* tetragonal Al2 Si1 Te1 [I-42d]: HSE06+D3 calculated minimum direct energy gap 1.51 eV, bandgap calculated with spin–orbit coupling (SOC) 1.39 eV, theoretical density 3.43 g/cm^3, decomposition energy ΔE_d (compound minus competing phases) 70 meV atom⁻¹
* orthorhombic ordered WTe0.5Se1.5 [Cmce]: r2SCAN+rVV10 magnetic moment 0.00 μB/atom
* orthorhombic Cs1 Ga1 Ta13 Te4(0 0 1) surface [Pmmm]: r²SCAN (remark: on (001), nearest to Ta and Te) dissociative adsorption barrier of gas-phase H2 (r2SCAN) 1.65 eV, r²SCAN transition state energy for dissociative chemisorption of H2 1.65 eV
* monoclinic Ge1 K2 Se3 [P21/c]: r2SCAN+rVV10 smallest splitting between the lowest and next conduction bands near the conduction band minimum 0.12 eV, minimum directional electron effective mass 0.38 m0, effective electron mass m_n* in the direction of largest mass 1.38 m0, energy separation between the CBM and the opposite-spin conduction band edge 0.00 eV, energy of the next band above the CBM at the same k-point, relative to the CBM 0.28 eV, minimum splitting between the top two valence bands near the VBM 0.00 eV
* ZnSeO3 [Pnma], N on O's site: the study of a defect in HSE06 (with r2SCAN's lattice and size correction) HSE06 donor ionization energy 4.19 eV, HSE06 defect acceptor level above the VBM 1.87 eV, deepest defect energy level above the VBM or below the CBM, whichever is closer (DFT-HSE06) 1.87 eV
* monoclinic Al2 O7 Si2(1 1 1) surface [C2/m]: r²SCAN (remark: perhaps lowered by a distortion) E_surf 0.71 J m⁻²
* rhombohedral Al4 Co3 [R-3m]: r²SCAN atomic volume 12.7 A^3/atom
* trigonal As2 Ca1 O6 [P-31m]: HSE06 magnetic moment 0.00 μB/atom
* orthorhombic In1 O6 Te1 Tl1 [Cmmm]: r2SCAN+rVV10 heat of formation -1.30 eV atom⁻¹
* trigonal Bi1 Ge1 La1 O6 [P312], neutral O vacancy: r2SCAN+rVV10 change in net magnetic moment per vacancy 0.00 μB
* CuAl3P2Se2 [P-4m2]: r²SCAN modulus of rigidity 39 GPa, Young's modulus 102 GPa
* orthorhombic Ba1 Lu2 Te4 [Pnma]: r2SCAN for the defects, against the other code's G0W0 band edges p-type pinning level above the G0W0 valence band edge -0.02 eV, depth of the n-type pinning level below the G₀W₀ quasiparticle CBM -0.96 eV
* tetragonal Al1 Pt1 Si1 [P4/nmm]: r²SCAN magnetic moment 0.00 μB/atom
* orthorhombic Al1 Pt6 U1 [Cmmm]: r²SCAN magnetic moment 0.18 μB/atom
* Ba2GaNbO6 [P63/mmc]: r²SCAN theoretical density 6.56 g/cm^3, decomposition energy ΔE_d (compound minus competing phases) 20 meV atom⁻¹, cohesive energy (E_coh) 5.96 eV atom⁻¹
* orthorhombic Ir1 La1 O3(0 1 0) surface [Pnma]: r²SCAN E_surf 1.49 J m⁻²
* orthorhombic CoTe2 [Pnnm], (120) surface: r²SCAN work function Φ 4.88 eV
* 2H-VSe2 [P63/mmc]: r2SCAN+rVV10 atomic volume 20.6 A^3/atom
* rhombohedral KVF6 (potassium hexafluorovanadate(V)) [R-3]: r²SCAN heat of formation -3.11 eV atom⁻¹
* rhombohedral Ca3 Pt2 [R-3]: r²SCAN modulus of rigidity 24 GPa, Young's modulus 62 GPa
* rhombohedral Bi3 K4 O12 Sb1(2-1-13) surface [R3]: r²SCAN E_surf 0.82 J m⁻²
* orthorhombic Ac3 B1 Se6 [Cmc21]: HSE06 calculated energy band gap 2.49 eV
* V3O4 [I41md]: r2SCAN+U magnetic moment 0.00 μB/atom
* orthorhombic Ba4 Cs3 K3 O12 Ta2 [F222]: r2SCAN+rVV10 theoretical density 5.72 g/cm^3, decomposition energy ΔE_d (compound minus competing phases) 136 meV atom⁻¹, cohesive energy (E_coh) 5.17 eV atom⁻¹